DFT results

Hg4CoNd (space group P21/m)
functional: DFT-PBE
remark: 4f levels left out
calculated gap between filled and empty bands at the mesh's k-points, which can be wider than the band gap (0 if under 0.1 eV): 0.00 eV

Sn2Ni2Lu3 (space group Pbcm)
functional: DFT-PBE
calculated gap between filled and empty bands at the mesh's k-points, which can be wider than the band gap (0 if under 0.1 eV): 0.00 eV

TiCr2KF11 (space group C2/m)
functional: PBE+U
calculated gap between filled and empty bands at the mesh's k-points, which can be wider than the band gap (0 if under 0.1 eV): 2.46 eV

strontium cobalt vanadate (space group R-3)
functional: PBE+U
calculated gap between filled and empty bands at the mesh's k-points, which can be wider than the band gap (0 if under 0.1 eV): 2.44 eV